Simulation summary

Q: What does r²SCAN ΔSCF give for a defect pair of a C-on-Si antisite and a vanadium-on-Si substitution in 4H-silicon carbide (4H polytype, charge +1, on the Si site with 4 C at 1.88 to 1.89 Å and the Si site with 4 C at 1.89 to 1.90 Å, atom: V with 4 C at 1.91 to 1.97 Å, part of the defect) (remark: such values missed their lab check, which had only other elements; less sure, as charge may have moved towards the hole)?
A: The V 2p core-level binding-energy shift relative to vanadium (V) on the Si site at charge +1 is -0.07 eV and the final-state (screening) contribution to the V 2p core-level shift relative to substitutional vanadium (V, not a vacancy) on the Si site at charge +1 is -0.02 eV.